DFT results

We ran a learned potential, harmonic, on a structure that the potential relaxed and DFT didn't on InMg₂Na (Fm3̄m, #225) and found that its lowest Γ-point optical phonon frequency from a machine-learned potential (negative if imaginary) is 126 1/cm, its ML-potential frequency of the top Gamma-point phonon excluding the LO shift is 218 1/cm, its lowest vibrational wavenumber among modes that double the unit cell (machine-learned force field, negative when imaginary) is 49 1/cm, its wavenumber of the largest imaginary mode from a machine-learned force field (written as negative, 0 if absent) is 0 1/cm, its highest phonon frequency from a machine-learned interatomic potential is 238 1/cm and its average phonon frequency from a machine-learning interatomic potential is 146 1/cm. We ran PET-MAD, harmonic, on a structure that the potential relaxed and DFT didn't on Au₃Pd₅Th₆ (R3, #146) and found that its lowest Γ-point optical phonon frequency from a machine-learned potential (negative if imaginary) is 25 1/cm, its ML-potential frequency of the top Gamma-point phonon excluding the LO shift is 140 1/cm, its lowest vibrational wavenumber among modes that double the unit cell (machine-learned force field, negative when imaginary) is 17 1/cm, its wavenumber of the largest imaginary mode from a machine-learned force field (written as negative, 0 if absent) is 0 1/cm, its highest phonon frequency from a machine-learned interatomic potential is 140 1/cm and its average phonon frequency from a machine-learning interatomic potential is 80 1/cm. When Ba4SrO5 (I4/mmm) is calculated with a learned potential, harmonic, on a structure that the potential relaxed and DFT didn't, the lowest Γ-point optical phonon frequency from a machine-learned potential (negative if imaginary) is 52 1/cm, the ML-potential frequency of the top Gamma-point phonon excluding the LO shift is 432 1/cm, the lowest vibrational wavenumber among modes that double the unit cell (machine-learned force field, negative when imaginary) is 29 1/cm, the wavenumber of the largest imaginary mode from a machine-learned force field (written as negative, 0 if absent) is 0 1/cm, the highest phonon frequency from a machine-learned interatomic potential is 486 1/cm and the average phonon frequency from a machine-learning interatomic potential is 179 1/cm. When ScBSe₃ (R3̄c, #167) (element: B) is calculated with a learned potential, harmonic, on a structure that the potential relaxed and DFT didn't, the lowest Γ-point optical phonon frequency from a machine-learned potential (negative if imaginary) is 50 1/cm, the ML-potential frequency of the top Gamma-point phonon excluding the LO shift is 739 1/cm, the lowest vibrational wavenumber among modes that double the unit cell (machine-learned force field, negative when imaginary) is 50 1/cm, the wavenumber of the largest imaginary mode from a machine-learned force field (written as negative, 0 if absent) is 0 1/cm, the highest phonon frequency from a machine-learned interatomic potential is 781 1/cm and the average phonon frequency from a machine-learning interatomic potential is 247 1/cm. We ran a learned potential, harmonic, on a structure that the potential relaxed and DFT didn't on K₂W₄O₁₃ (potassium tetratungstate) (P6, #168) and found that its lowest Γ-point optical phonon frequency from a machine-learned potential (negative if imaginary) is 31 1/cm, its ML-potential frequency of the top Gamma-point phonon excluding the LO shift is 1008 1/cm, its lowest vibrational wavenumber among modes that double the unit cell (machine-learned force field, negative when imaginary) is -54 1/cm, its wavenumber of the largest imaginary mode from a machine-learned force field (written as negative, 0 if absent) is -54 1/cm and its highest phonon frequency from a machine-learned interatomic potential is 1052 1/cm. We ran a learned potential, harmonic, on a structure that the potential relaxed and DFT didn't on GeSb₂O₅ (P2₁/c, #14) and found that its lowest Γ-point optical phonon frequency from a machine-learned potential (negative if imaginary) is 27 1/cm, its ML-potential frequency of the top Gamma-point phonon excluding the LO shift is 873 1/cm, its lowest vibrational wavenumber among modes that double the unit cell (machine-learned force field, negative when imaginary) is 19 1/cm, its wavenumber of the largest imaginary mode from a machine-learned force field (written as negative, 0 if absent) is 0 1/cm, its highest phonon frequency from a machine-learned interatomic potential is 876 1/cm and its average phonon frequency from a machine-learning interatomic potential is 367 1/cm. We ran a learned potential, harmonic, on a structure that the potential relaxed and DFT didn't on Ca4SnW2O12 (R-3) and found that its lowest Γ-point optical phonon frequency from a machine-learned potential (negative if imaginary) is 95 1/cm, its ML-potential frequency of the top Gamma-point phonon excluding the LO shift is 879 1/cm, its lowest vibrational wavenumber among modes that double the unit cell (machine-learned force field, negative when imaginary) is 44 1/cm, its wavenumber of the largest imaginary mode from a machine-learned force field (written as negative, 0 if absent) is 0 1/cm, its highest phonon frequency from a machine-learned interatomic potential is 880 1/cm and its average phonon frequency from a machine-learning interatomic potential is 356 1/cm. When IrGdH₆ (F4̄3m, #216) (element: H) is calculated with a learned potential, harmonic, on a structure that the potential relaxed and DFT didn't, the lowest Γ-point optical phonon frequency from a machine-learned potential (negative if imaginary) is 140 1/cm, the ML-potential frequency of the top Gamma-point phonon excluding the LO shift is 2096 1/cm, the lowest vibrational wavenumber among modes that double the unit cell (machine-learned force field, negative when imaginary) is 50 1/cm, the wavenumber of the largest imaginary mode from a machine-learned force field (written as negative, 0 if absent) is 0 1/cm, the highest phonon frequency from a machine-learned interatomic potential is 2109 1/cm and the average phonon frequency from a machine-learning interatomic potential is 921 1/cm. When CoLi₂F₄ (I4/mmm, #139) is calculated with a learned potential, harmonic, on a structure that the potential relaxed and DFT didn't, the lowest Γ-point optical phonon frequency from a machine-learned potential (negative if imaginary) is 49 1/cm, the ML-potential frequency of the top Gamma-point phonon excluding the LO shift is 491 1/cm, the lowest vibrational wavenumber among modes that double the unit cell (machine-learned force field, negative when imaginary) is -86 1/cm, the wavenumber of the largest imaginary mode from a machine-learned force field (written as negative, 0 if absent) is -86 1/cm and the highest phonon frequency from a machine-learned interatomic potential is 616 1/cm. We ran a learned potential, harmonic, on a structure that the potential relaxed and DFT didn't on Na₃PO₄ (trisodium phosphate) (Pnma, #62) and found that its lowest Γ-point optical phonon frequency from a machine-learned potential (negative if imaginary) is 63 1/cm, its ML-potential frequency of the top Gamma-point phonon excluding the LO shift is 1109 1/cm, its lowest vibrational wavenumber among modes that double the unit cell (machine-learned force field, negative when imaginary) is 48 1/cm, its wavenumber of the largest imaginary mode from a machine-learned force field (written as negative, 0 if absent) is 0 1/cm, its highest phonon frequency from a machine-learned interatomic potential is 1134 1/cm and its average phonon frequency from a machine-learning interatomic potential is 392 1/cm. We ran a learned potential, harmonic, on a structure that the potential relaxed and DFT didn't on LiNa₅B₂P₄ (P1̄, #2) and found that its lowest Γ-point optical phonon frequency from a machine-learned potential (negative if imaginary) is 59 1/cm, its ML-potential frequency of the top Gamma-point phonon excluding the LO shift is 1121 1/cm, its lowest vibrational wavenumber among modes that double the unit cell (machine-learned force field, negative when imaginary) is 40 1/cm, its wavenumber of the largest imaginary mode from a machine-learned force field (written as negative, 0 if absent) is 0 1/cm, its highest phonon frequency from a machine-learned interatomic potential is 1161 1/cm and its average phonon frequency from a machine-learning interatomic potential is 256 1/cm. We ran a learned potential, harmonic, on a structure that the potential relaxed and DFT didn't on Al₃Ga₃Ca₄O₁₂Te (P4̄3n, #218) and found that its lowest Γ-point optical phonon frequency from a machine-learned potential (negative if imaginary) is 40 1/cm, its ML-potential frequency of the top Gamma-point phonon excluding the LO shift is 905 1/cm, its lowest vibrational wavenumber among modes that double the unit cell (machine-learned force field, negative when imaginary) is 24 1/cm, its wavenumber of the largest imaginary mode from a machine-learned force field (written as negative, 0 if absent) is 0 1/cm, its highest phonon frequency from a machine-learned interatomic potential is 905 1/cm and its average phonon frequency from a machine-learning interatomic potential is 385 1/cm. We ran PET-OMAD, harmonic (on a structure that the potential relaxed and DFT didn't) on HgPt₂Te (P6̄m2, #187) (element: Te) and found that its lowest Γ-point optical phonon frequency from a machine-learned potential (negative if imaginary) is 87 1/cm, its ML-potential frequency of the top Gamma-point phonon excluding the LO shift is 173 1/cm, its lowest vibrational wavenumber among modes that double the unit cell (machine-learned force field, negative when imaginary) is 33 1/cm, its wavenumber of the largest imaginary mode from a machine-learned force field (written as negative, 0 if absent) is 0 1/cm, its highest phonon frequency from a machine-learned interatomic potential is 187 1/cm and its average phonon frequency from a machine-learning interatomic potential is 101 1/cm. When LaAl (Pm-3m) is calculated with a learned potential, harmonic, on a structure that the potential relaxed and DFT didn't, the lowest Γ-point optical phonon frequency from a machine-learned potential (negative if imaginary) is 193 1/cm, the ML-potential frequency of the top Gamma-point phonon excluding the LO shift is 193 1/cm, the lowest vibrational wavenumber among modes that double the unit cell (machine-learned force field, negative when imaginary) is 27 1/cm, the wavenumber of the largest imaginary mode from a machine-learned force field (written as negative, 0 if absent) is 0 1/cm, the highest phonon frequency from a machine-learned interatomic potential is 246 1/cm and the average phonon frequency from a machine-learning interatomic potential is 147 1/cm. We ran a learned potential, harmonic, on a structure that the potential relaxed and DFT didn't on Y2Zr3O9 (P1) and found that its lowest Γ-point optical phonon frequency from a machine-learned potential (negative if imaginary) is 92 1/cm, its ML-potential frequency of the top Gamma-point phonon excluding the LO shift is 821 1/cm, its lowest vibrational wavenumber among modes that double the unit cell (machine-learned force field, negative when imaginary) is 63 1/cm, its wavenumber of the largest imaginary mode from a machine-learned force field (written as negative, 0 if absent) is 0 1/cm, its highest phonon frequency from a machine-learned interatomic potential is 828 1/cm and its average phonon frequency from a machine-learning interatomic potential is 360 1/cm. When SnBaSbH (R3m, #160) (element: Ba) is calculated with a learned potential, harmonic, on a structure that the potential relaxed and DFT didn't, the lowest Γ-point optical phonon frequency from a machine-learned potential (negative if imaginary) is 75 1/cm, the ML-potential frequency of the top Gamma-point phonon excluding the LO shift is 831 1/cm, the lowest vibrational wavenumber among modes that double the unit cell (machine-learned force field, negative when imaginary) is 45 1/cm, the wavenumber of the largest imaginary mode from a machine-learned force field (written as negative, 0 if absent) is 0 1/cm, the highest phonon frequency from a machine-learned interatomic potential is 897 1/cm and the average phonon frequency from a machine-learning interatomic potential is 250 1/cm.